DFT results

HSE06 on r²SCAN geometries run on Ge (Fd-3m) with In on 1.85% of the Ge sites (8.1×10²⁰ cm⁻³), periodic array of neutral dopants, at the undoped r2SCAN lattice, no spin-orbit coupling, conduction band edge taken at L (remark: not checked against measurements) finished: distance of the Fermi level below the top of the valence band when as many holes are added to the undoped host's rigid bands = 0.358 eV, D(E_F) for rigid bands of the pure host at matched hole density = 3.7e+21 per eV per cm³
r2SCAN run on indium-doped Si3Ge (P-4m2) containing 1.9×10²⁰ cm⁻³ of substitutional In_Ge (1.56% of that sublattice), chemically ordered alloy, periodic neutral impurities, r2SCAN lattice of the undoped host, spin-orbit coupling neglected (remark: not checked against measurements; the Fermi level is uncertain) finished: distance of E_F below the VB edge = 0.107 eV, depth of E_F below the CB edge = 0.603 eV
TASK on r²SCAN geometries run on Si3Ge (P-4m2) with B on 0.694% of the Si sites (2.5×10²⁰ cm⁻³), ordered alloy, periodic array of neutral dopants, site beside 4 Si, at the undoped r2SCAN lattice, site symmetry -42m, no spin-orbit coupling (remark: not checked against measurements; another form is close in energy, and other methods may prefer it) finished: distance of E_F below the VB edge = 0.165 eV, depth of E_F below the CB edge = 0.897 eV
r2SCAN run on InAs (space group F-43m) doped with 5.6×10²⁰ cm⁻³ Zn occupying 3.12% of the In sublattice, periodically repeated neutral impurity, at the pure host's r2SCAN+rVV10 lattice constants, SOC not included (remark: not checked against measurements) finished: distance of E_F below the VB edge = 0.178 eV, depth of E_F below the CB edge = 0.317 eV